Simulation summary

Formula	Symmetry	System	Method	Remark	Result
cubic BAs	F-43m	fluorine substitutional on arsenic (F_{As}), defect charge -1, spin moment 1 μ_B, off-site F configuration, n_def = 1×10²⁰ cm⁻³, scattering by free carriers excluded	r²SCAN + T-matrix and Boltzmann transport	this method missed its lab check on dopants that give free carriers; leaves out scattering by the defect's spin or reorientation	LTC at room temperature with the defect modelled solely by its mass difference ΔM 239 W/(m K); κ_L (300 K, defect IFC perturbation only) 99.6 W/(m K)
InP	-	tantalum substitutional on indium (Ta_{In}), charge state 0, 2 unpaired spins	r²SCAN + T-matrix and Boltzmann transport	this method missed its lab check; leaves out scattering by the defect's spin or reorientation	κ_lat(300 K) at a defect concentration of 1×10¹⁷ cm⁻³ 64.2 W/(m K); phonon thermal conductivity at room temperature and a defect density of 1 × 10¹⁸ cm⁻³ 63.7 W/(m K); κ_L at room temperature with 1 × 10¹⁹ defects/cm³ 59.7 W/(m K); lattice thermal conductivity (LTC) with 1 × 10^20 defects/cm^3 at room temperature 40.9 W/(m K); 300 K lattice thermal conductivity at a defect density of 1E21 cm-3 17.3 W/(m K)
4H-SiC	P63mc	F on C's site, 4H polytype, hexagonal (h) C site, charge +1, F relaxed off the site, no free-carrier scattering, 1e20 defects/cm³	PBEsol (partly with r²SCAN force constants) + T-matrix and Boltzmann transport	the same calculation in r2SCAN missed its lab check on dopants that give free carriers; the defect's scattering is probably a little low; from a small supercell, whose images affect the defect strongly; rough, as an atom is too loosely held to be harmonic	300 K lattice thermal conductivity k_⊥c 142 W/(m K); κ_L ∥ c at room temperature 124 W/(m K)
c-BN	-	arsenic substitutional on nitrogen (As_{N}), 1E20 defects/cc, defect charge +2, free-carrier scattering off	r²SCAN + T-matrix and Boltzmann transport	this method missed its lab check on dopants that give free carriers; the defect's scattering is probably a little low; rough, as its electronic state depends on the k-points; the force constants are rough	κ_L (300 K, boundary MFP 20 nm) 47.2 W/(m K); κ_L (300 K, boundary MFP 100 nm) 94.0 W/(m K); κ_L (300 K, boundary MFP 1000 nm) 142 W/(m K)
InAs	-	hydrogen substitutional on arsenic (H_{As}), q = +2, off-site relaxation to a geometry resembling H_i + neighboring vacancy, w/o free-carrier scattering	PBEsol (partly with r²SCAN force constants) + T-matrix and Boltzmann transport	the same calculation in r2SCAN missed its lab check on dopants that give free carriers; the defect's scattering is probably a little low; the host's gap nearly or wholly closes in this functional	κ_lat(300 K) at a defect concentration of 1×10¹⁷ cm⁻³ 20.7 W/(m K); phonon thermal conductivity at room temperature and a defect density of 1 × 10¹⁸ cm⁻³ 19.6 W/(m K); κ_L at room temperature with 1 × 10¹⁹ defects/cm³ 14.7 W/(m K); lattice thermal conductivity (LTC) with 1 × 10^20 defects/cm^3 at room temperature 7.35 W/(m K); 300 K lattice thermal conductivity at a defect density of 1E21 cm-3 2.85 W/(m K)
C	Fd-3m	K on C's site, charge +1, 2 unpaired electrons, no free-carrier scattering	r²SCAN + T-matrix and Boltzmann transport	this method missed its lab check on dopants that give free carriers; leaves out scattering by the defect's spin or reorientation; rough, as it's largely extrapolated to long waves	300 K lattice thermal conductivity at a defect density of 1E21 cm-3 180 W/(m K)
beta-Si3N4	P63/m	sodium substitutional on silicon (Na_{Si}), q = -3, defect density 1×10²⁰ cm⁻³, without phonon-carrier scattering, orientational average	r²SCAN + T-matrix and Boltzmann transport	this method missed its lab check on dopants that give free carriers; the defect's scattering is probably a little low; this method makes the pure crystal's conductivity far too high	κ_L (300 K, boundary MFP 20 nm) 15.1 W/(m K); κ_L (300 K, boundary MFP 100 nm) 25.2 W/(m K); κ_L (300 K, boundary MFP 1000 nm) 39.5 W/(m K)
Ge	-	substitutional silicon (Si_{Ge}), neutral charge state, defect density 1×10²⁰ cm⁻³	r²SCAN + T-matrix and Boltzmann transport	this method missed its lab check	LTC at room temperature with the defect modelled solely by its mass difference ΔM 54.6 W/(m K); κ_L (300 K, defect IFC perturbation only) 59.7 W/(m K)
GaInZnO4	R3m	assuming an ordered atomic arrangement	HSE06 (partly with r²SCAN force constants) + Boltzmann transport (3- and 4-phonon and isotope scattering)	not checked against measurements; the real, disordered material conducts heat much less well	300 K lattice thermal conductivity k_⊥c 28.3 W/(m K); κ_L ∥ c at room temperature 19.6 W/(m K)
ZnO	-	nickel substitutional on zinc (Ni_{Zn}), charge state +1, 3 unpaired electrons, free-carrier scattering neglected, directionally averaged	PBEsol (partly with r²SCAN force constants) + T-matrix and Boltzmann transport	the same calculation in r2SCAN missed its lab check on dopants that give free carriers; the defect's scattering is probably a little low; leaves out scattering by the defect's spin or reorientation	κ_lat(300 K) at a defect concentration of 1×10¹⁷ cm⁻³ 46.4 W/(m K); phonon thermal conductivity at room temperature and a defect density of 1 × 10¹⁸ cm⁻³ 46.3 W/(m K); κ_L at room temperature with 1 × 10¹⁹ defects/cm³ 46.0 W/(m K); lattice thermal conductivity (LTC) with 1 × 10^20 defects/cm^3 at room temperature 43.1 W/(m K); 300 K lattice thermal conductivity at a defect density of 1E21 cm-3 29.7 W/(m K)
GaN	-	calcium substitutional on gallium (Ca_{Ga}), 1E20 defects/cc, defect charge -1, free-carrier scattering off	r²SCAN + T-matrix and Boltzmann transport	this method missed its lab check on dopants that give free carriers; the defect's scattering is probably a little low	300 K lattice thermal conductivity k_⊥c 135 W/(m K); κ_L ∥ c at room temperature 129 W/(m K)
GaAs	-	molybdenum substitutional on gallium (Mo_{Ga}), 1E20 defects/cc, defect charge -1, free-carrier scattering off	PBEsol (partly with r²SCAN force constants) + T-matrix and Boltzmann transport	the same calculation in r2SCAN missed its lab check on dopants that give free carriers; the defect's scattering is probably a little low; the change in the bonds probably reaches beyond the atoms calculated; from a small supercell, whose images affect the defect strongly; sensitive to a small gap between the defect's levels	κ_L (300 K, boundary MFP 20 nm) 5.33 W/(m K); κ_L (300 K, boundary MFP 100 nm) 10.8 W/(m K); κ_L (300 K, boundary MFP 1000 nm) 19.7 W/(m K)
alpha-Al2O3	-	fluorine in an interstitial position (F_{i}), q = -1, defect density 1×10²⁰ cm⁻³, without phonon-carrier scattering, orientational average	HSE06 (partly with r²SCAN force constants) + T-matrix and Boltzmann transport	the same calculation in r2SCAN missed its lab check on dopants that give free carriers; the defect's scattering is probably a little low	lattice thermal conductivity at room temperature with defect scattering from force-constant changes only (defect mass neglected) 32.6 W/(m K)
monoclinic ZrO2	-	carbon substitutional on zirconium (C_{Zr}), 1×10²⁰ cm⁻³ neutral defects, carbon relaxed off-site into a vacancy–interstitial-like configuration, averaged over crystal directions	r²SCAN + T-matrix and Boltzmann transport	this method missed its lab check; the host's anharmonic force constants fit less well than usual	LTC at room temperature with the defect modelled solely by its mass difference ΔM 10.4 W/(m K); κ_L (300 K, defect IFC perturbation only) 7.79 W/(m K)
bixbyite In2O3	-	carbon substitutional on oxygen (C_{O}), defect charge -1, spin moment 1 μ_B, 1×10²⁰ defects per cm³, phonon-electron scattering not included	PBEsol (partly with r²SCAN force constants) + T-matrix and Boltzmann transport	the same calculation in r2SCAN missed its lab check on dopants that give free carriers; the defect's scattering is probably a little low; leaves out scattering by the defect's spin or reorientation; the change in the bonds probably reaches beyond the atoms calculated	κ_L (300 K, defect IFC perturbation only) 11.4 W/(m K)
wurtzite BeO	P63mc	O vacancy, neutral defects, 1 × 10²⁰ cm⁻³, directionally averaged	PBEsol (partly with r²SCAN force constants) + T-matrix and Boltzmann transport	the same calculation in r2SCAN missed its lab check; a lower structure may have been missed; this charge state may not be the stable one	κ_L (300 K, boundary MFP 20 nm) 48.3 W/(m K); κ_L (300 K, boundary MFP 100 nm) 113 W/(m K); κ_L (300 K, boundary MFP 1000 nm) 193 W/(m K)
diamond cubic Si	Fd-3m	S on Si's site, charge +2, no free-carrier scattering	PBEsol (partly with r²SCAN force constants) + T-matrix and Boltzmann transport	the same calculation in r2SCAN missed its lab check on dopants that give free carriers; from a small supercell, whose images affect the defect strongly	κ_lat(300 K) at a defect concentration of 1×10¹⁷ cm⁻³ 131 W/(m K); phonon thermal conductivity at room temperature and a defect density of 1 × 10¹⁸ cm⁻³ 131 W/(m K); κ_L at room temperature with 1 × 10¹⁹ defects/cm³ 128 W/(m K); lattice thermal conductivity (LTC) with 1 × 10^20 defects/cm^3 at room temperature 107 W/(m K); 300 K lattice thermal conductivity at a defect density of 1E21 cm-3 59.5 W/(m K)
zinc blende AlP	-	silicon substitutional on phosphorus (Si_{P}), 1E20 defects/cc, defect charge -1, free-carrier scattering off	r²SCAN + T-matrix and Boltzmann transport	this method missed its lab check on dopants that give free carriers; the defect's scattering is probably a little low; the change in the bonds probably reaches beyond the atoms calculated	κ_L (300 K, boundary MFP 20 nm) 13.3 W/(m K); κ_L (300 K, boundary MFP 100 nm) 32.1 W/(m K); κ_L (300 K, boundary MFP 1000 nm) 63.6 W/(m K)
wurtzite AlN	P63mc	Ca on Al's site, charge -1, no free-carrier scattering, averaged over directions	PBEsol (partly with r²SCAN force constants) + T-matrix and Boltzmann transport	the same calculation in r2SCAN missed its lab check on dopants that give free carriers; the defect's scattering is probably a little low	κ_lat(300 K) at a defect concentration of 1×10¹⁷ cm⁻³ 312 W/(m K); phonon thermal conductivity at room temperature and a defect density of 1 × 10¹⁸ cm⁻³ 305 W/(m K); κ_L at room temperature with 1 × 10¹⁹ defects/cm³ 260 W/(m K); lattice thermal conductivity (LTC) with 1 × 10^20 defects/cm^3 at room temperature 149 W/(m K); 300 K lattice thermal conductivity at a defect density of 1E21 cm-3 53.9 W/(m K)
zinc-blende BP	F-43m	interstitial N, charge +1, no free-carrier scattering, 1e20 defects/cm³	HSE06 (partly with r²SCAN force constants) + T-matrix and Boltzmann transport	the same calculation in r2SCAN missed its lab check on dopants that give free carriers; from a small supercell, whose images affect the defect strongly	κ_L (300 K, boundary MFP 20 nm) 27.3 W/(m K); κ_L (300 K, boundary MFP 100 nm) 60.2 W/(m K); κ_L (300 K, boundary MFP 1000 nm) 106 W/(m K)
AlAs	-	magnesium in an interstitial position (Mg_{i}), 1E20 defects/cc, defect charge +2, free-carrier scattering off	r²SCAN + T-matrix and Boltzmann transport	this method missed its lab check on dopants that give free carriers; the defect's scattering is probably a little low	lattice thermal conductivity at room temperature with defect scattering from force-constant changes only (defect mass neglected) 53.5 W/(m K)
MgO	-	arsenic substitutional on magnesium (As_{Mg}), 1E20 defects/cc, defect charge +3, free-carrier scattering off	PBEsol (partly with r²SCAN force constants) + T-matrix and Boltzmann transport	the same calculation in r2SCAN missed its lab check on dopants that give free carriers	LTC at room temperature with the defect modelled solely by its mass difference ΔM 45.5 W/(m K)
zinc-blende GeSi	F-43m	V on Si's site, ordered model, charge -1, 2 unpaired electrons, no free-carrier scattering, 1e20 defects/cm³	HSE06 (partly with r²SCAN force constants) + T-matrix and Boltzmann transport	the same calculation in r2SCAN missed its lab check on dopants that give free carriers; leaves out scattering by the defect's spin or reorientation; from a small supercell, whose images affect the defect strongly; the real, disordered material conducts heat much less well	LTC at room temperature with the defect modelled solely by its mass difference ΔM 118 W/(m K); κ_L (300 K, defect IFC perturbation only) 53.1 W/(m K)